amorphous Al2O3 with 7.2 OH per nm², reaction O-H* + GaCl3 → O-GaCl2* + HCl, 1.11 nm² cell, gas at 10 Pa by transition-state theory on optB88-vdW//r2SCAN+rVV10 (remark: r2SCAN+rVV10 missed its lab check on sticking probabilities; includes a surface proton's move; one patch of a glass that a learned potential made; other bonds change too; the saddle covers only part of the step; the slab has a lower form; with estimated vibrations) => log10 of the site-normalised net rate (s⁻¹) at 150 °C, parallel reactions not considered -3.0, log10 of the site-normalised net rate (s⁻¹) at 250 °C, parallel reactions not considered -0.2, log10 of the site-normalised net rate (s⁻¹) at 350 °C, parallel reactions not considered 1.7, log10 of the site-normalised net rate (s⁻¹) at 450 °C, parallel reactions not considered 2.9
wet chemical oxidation of the Si-Si bond in silicon (cluster model SiF₃-Si(SiH₃)₃) by aqueous HO₂⁻, 3 further explicit waters, etchant at 1 mol/L, multistep oxidation by ωB97M-V/SMD//B3LYP-D4 (remark: this method missed its lab check) => Gibbs free energy of association of the separated reactants into the reactant complex at 25 °C 16.8 kJ mol⁻¹, ΔG of the adduct intermediate with respect to the separate reactants at 25 °C -60.8 kJ mol⁻¹, Gibbs energy of the second transition state relative to the separated reactants (2 Si-O bonds form, Si-Si breaks, O-O breaks and 2 H transfers, 25 °C) -25.1 kJ/mol, free energy of the product complex with respect to the isolated reactants at 25 °C -578.6 kJ mol⁻¹
amorphous 2:3:1 indium-gallium-zinc oxide, O atom (bonded to 1 In and 2 Ga at 1.83 to 2.09 Å), defect-free, quenched sample 1 by LAK on r2SCAN geometries (remark: such values missed their lab check; a learned potential made the glass) => nuclear quadrupole coupling constant C_Q of ¹⁷O 4.21 MHz
tBuCOOH adsorbed on bare RuO2(110), coverage 0.85 per nm², intact by vdW-DF2 (remark: the same calculation in r2SCAN+rVV10 missed its lab check; at best metastable, as a reacted form is lower in r2SCAN+rVV10) => E_ads (negative for stable adsorption) -0.65 eV
H/Si(001)-(2×1), reaction SiCl2(g) + H* → SiHCl2* (insertion in a surface bond) at a surface Ge atom next to Ge, 2.36 nm² cell by HSE06-D3(BJ)//r2SCAN+rVV10 (remark: not checked against measurements) => activation energy with respect to the adsorbed reactant 0.59 eV, apparent barrier referenced to separated reactants -0.18 eV, reverse barrier 2.13 eV, energetic span δE, max(Ej − Ei) with state j after state i 0.59 eV
wurtzite beryllia, H in an interstitial position adjacent to a substitutional F impurity at the O site, in its lowest form at each charge by DD-r2SCAN (remark: not checked against measurements) => relaxation volume in charge state 0 7.8 Å³, biaxial strain coefficient of the formation energy, (001) plane, tensile strain positive, charge state q = 0 -175 meV/%, minimum ∂E_form/∂ε over orientations, uniaxial tension along [100] with lateral relaxation, charge state 0 -89 meV/%, dE_f/dε for uniaxial stress ∥ [100] (ε > 0 in tension, q = 0, max. over orientations) -20 meV/%
rutile-structured TiO₂, (111) film strained 50% of the way to the lattice of SnO2, space group Cc, the ideal rutile cell's axes a ≤ b by DFT (PBEsol) (remark: not checked against measurements; undoped rutile TiO2 comes out much too soft) => average polar displacement of Ti along a 0.051 Å, mean polar off-centring of titanium along the b axis 0.051 Å, mean polar displacement Δ_Ti along c 0.072 Å
[SbF₄(OH)₂]− in water, octahedral, singlet by ωB97M-V/SMD//B3LYP-D4 with 12 explicit outer waters => net intrinsic atomic orbital charge of the outer-sphere water molecules -0.10 e